Computed values

1. TiMo2Ga (P4/mmm): vdW-DF-cx (remark: doubtful) mean Fermi velocity ⟨v_F⟩ 5.098 10⁵ m/s